r2SCAN gives BaNi2Ge2 (space group I4/mmm, tetragonal) a reflectance at 450 nm of 37 %, a reflectance at 550 nm of 40 %, a reflectance at 633 nm of 55 % and a reflectance at 650 nm of 58 %.